DFT results

compound & system & method & remark & reacting Mo-S distance at the transition state [Å] & reacting Cl-Al distance at the transition state [Å] & reacting Mo-Cl distance at the transition state [Å] & reacting S-Al distance at the transition state [Å] \\
\hline
amorphous Al2O3 with 7.2 OH per nm² & reaction [C2H5S2]* + MoO2Cl2 → Cl* + [C2H5S2]MoO2Cl at a full inhibitor layer of 1,2-ethanedithiol (bound by ethanedithiol + OH* → C2H5S2* + H2O; 2.7 per nm²), less one molecule per cell,, 1.11 nm² cell & r²SCAN+rVV10 & one patch of a glass that a learned potential made; the slab has a lower form & 2.43 & 2.46 & 2.57 & 2.77 \\